Crystal	Case	Method	Remark	Result
dissociation of adsorbed CH₃CH₂CH₂ into adsorbed CH₃CHCH₂ and H on Ir(100)	-	optB88-vdW//rev-vdW-DF2	the same calculation in rev-vdW-DF2 missed its lab check	forward barrier E_a,fwd, referenced to the adsorbed reactant 0.28 eV
adsorbed CH₃CH(CH₃)NH₂ → adsorbed CH₃CH(CH₃)NH + adsorbed H on η2-CuAl(001) with Al/Cu termination, lattice axes labelled so that b < c < a	-	rev-vdW-DF2	this method missed its lab check	forward barrier E_a,fwd, referenced to the adsorbed reactant 1.03 eV; transition-state energy relative to the gas-phase reactant -0.40 eV
reaction Mo(CH2CHCH2)Cp(CO)2* → MoCp(CO)2* + CH2CHCH2* on Mo(321) precovered with 10.8 H per nm²	1.67 nm² cell	rev-vdW-DF2	this method missed its lab check on clean surfaces' barriers; an adsorbate's ring lies on the surface, and has nearly left its metal	forward barrier E_a,fwd, referenced to the adsorbed reactant 0.67 eV
reaction Ni(acac)2* → Ni(acac)* + acac* on Ni/Si-terminated NiSi(010) (axes b < a < c)	acac: acetylacetonate	optB88-vdW//rev-vdW-DF2	the same calculation in rev-vdW-DF2 missed its lab check; the surface itself rearranges; the barrier may be far too high, as the path may not begin at the reactant's lowest pose	forward barrier E_a,fwd, referenced to the adsorbed reactant 0.47 eV; transition-state energy relative to the gas-phase reactant -3.27 eV
cleavage of one H atom from adsorbed SiHN(CH₃)₂ to form SiN(CH₃)₂* and H* on the Sc/Si termination of ScSi(010) (axes chosen so that c < a < b)	-	RPBE//rev-vdW-DF2	-	forward barrier E_a,fwd, referenced to the adsorbed reactant 0.44 eV
the reaction Si2H6* → SiH3SiH2* + H* on Si-terminated MnP-type RhSi(011) (axes b < a < c)	-	RPBE//rev-vdW-DF2	further bonds break past the saddle	forward barrier E_a,fwd, referenced to the adsorbed reactant 0.05 eV; transition-state energy relative to the gas-phase reactant 0.14 eV
reaction HfH(cyclo[CCHCHCHCH])* → Hf(cyclo[CCHCHCHCH])* + H* on Hf/N-terminated HfN(100)	-	rev-vdW-DF2	this method missed its lab check	forward barrier E_a,fwd, referenced to the adsorbed reactant 1.33 eV
the reaction HBr* → Br* + H* on Mo/Si-terminated tetragonal MoSi2(110)	-	optB88-vdW//rev-vdW-DF2	the same calculation in rev-vdW-DF2 missed its lab check; the saddle is mainly another motion than the bond's breaking	forward barrier E_a,fwd, referenced to the adsorbed reactant 0.07 eV; transition-state energy relative to the gas-phase reactant -0.54 eV